Computed values

TaNbN (tantalum niobium nitride) (P2_1/m, No. 11), (0 0 1) surface plane, 10.8 Å film by vdW-DF3-opt1 → near-Fermi-level density of states (DOS, window half-width ≈ 0.2 eV) 0.737 states/eV per atom
YSb4Te7 (P-3m1, No. 164), neutral Sb_i defect, 36-atom cell by r²SCAN+D3(BJ) → near-Fermi-level density of states (DOS, window half-width ≈ 0.4 eV) 0.177 states/eV per atom